DFT results

| Formula | Symmetry | Case | Theory | Remark | Result |
|---|---|---|---|---|---|
| KAu2SbSe4 | I-42m, #121 | using the KAg2SbSe4 cell parameters | DFT (PBEsol) | - | average nearest-neighbour interatomic distance 2.673 angstrom; mean bond length between the Au site and its 4 nearest neighbours 2.622 angstrom |
| TiNiCuAl | F-43m, #216 | +1% biaxial strain in (001), no Poisson relaxation | DFT (r2SCAN) | - | average nearest-neighbour interatomic distance 2.576 angstrom; minimum distance from Cu to its nearest neighbors 2.576 angstrom; longest center-to-vertex distance in the Cu coordination polyhedron 2.576 angstrom |
| ZnY3N | Pm-3m | on the lattice of MgY3N | DFT (PBEsol) | - | average nearest-neighbour interatomic distance 2.611 angstrom; mean bond length between the Zn site and its 12 nearest neighbours 3.410 angstrom |
| WO3 | P-421m, #113 | - | hybrid DFT (HSE06) | doubtful: two programs disagree under PBEsol | average nearest-neighbour interatomic distance 1.772 angstrom; minimum distance from O to its nearest neighbors 1.747 angstrom |
| CaPd5 | P6/mmm, #191 | using the SrPd5 cell parameters | DFT (PBEsol) | - | average nearest-neighbour interatomic distance 2.742 angstrom; mean bond length between the Ca site and its 18 nearest neighbours 3.334 angstrom |
| CsSbO2 | C2/c, #15 | using the RbSbO2 cell parameters | DFT (r2SCAN) | - | average nearest-neighbour interatomic distance 2.198 angstrom; mean bond length between the Cs site and its 6 nearest neighbours 3.024 angstrom |
| Sr3SSe2 | P-3m1, #164 | +1% axial strain along [1-100] at fixed cross-section | hybrid DFT (HSE06) | - | average nearest-neighbour interatomic distance 3.090 angstrom; minimum distance from S to its nearest neighbors 3.055 angstrom; longest center-to-vertex distance in the S coordination polyhedron 3.074 angstrom |
| L12 Pt3In | Pm-3m | +1.6% biaxial strain in the (111) plane, other dimensions held | DFT (r2SCAN) | - | average nearest-neighbour interatomic distance 2.854 angstrom; minimum distance from In to its nearest neighbors 2.854 angstrom; longest center-to-vertex distance in the In coordination polyhedron 2.884 angstrom |
| BaAl2Ga2 | I4/mmm | on the lattice of BaAl2Sn2 | DFT (PBEsol) | - | average nearest-neighbour interatomic distance 2.943 angstrom; mean bond length between the Ga site and its 4 nearest neighbours 2.770 angstrom |
| ScRh3B2 | P6/mmm | +1.5% shear strain between [0001] and [1-100] | DFT (r2SCAN) | - | average nearest-neighbour interatomic distance 2.303 angstrom; minimum distance from Rh to its nearest neighbors 2.151 angstrom; longest center-to-vertex distance in the Rh coordination polyhedron 2.184 angstrom |
| Na2Ga2S2TeSe | Pm, #6 | using the In2Ga2S2TeSe cell parameters | DFT (PBEsol) | - | average nearest-neighbour interatomic distance 2.379 angstrom; mean bond length between the Na site and its 4 nearest neighbours 2.894 angstrom |
| BeLiVO4 | I-4, #82 | +2.25% biaxial strain in (100), no Poisson relaxation | DFT (r2SCAN) | - | average nearest-neighbour interatomic distance 1.712 angstrom; minimum distance from Li to its nearest neighbors 2.084 angstrom; longest center-to-vertex distance in the Li coordination polyhedron 2.087 angstrom |